| crystal | symmetry | system | method | mean electron effective mass [electron masses] |
|---|---|---|---|---|
| ZnCdSn4O6 | Pm, #6 | - | DFT (r2SCAN) | 0.87 |
| MgZn4Se2Te3 | R3m, #160 | - | DFT (r2SCAN) | 0.14 |
| SrZnO2 | R-3m | - | DFT (PBEsol) | 0.51 |
| C3H9ClSi | P2_1/m, #11 | under an applied pressure of 0.5 GPa | HSE06+D3 | 0.54 |